HSE06 predicts that an O vacancy with added H near the interface of amorphous Al2O3 on β-Ga2O3(-201) (3.1 Å into the amorphous Al2O3 from interface 1) (remark: one site in one model; a lower structure may be missing; the passivant doesn't stay bonded at the defect; includes a wider rearrangement of the stack; its depth differs with its charge; not checked against measurements) has a binding energy (positive if bound) relative to interstitial H 5.3 Å into the amorphous Al2O3 (Fermi level at the VBM of β-Ga2O3) of -0.97 eV and a binding energy (positive if bound) relative to interstitial H 5.3 Å into the amorphous Al2O3 (Fermi level at mid-gap of β-Ga2O3) of -0.97 eV.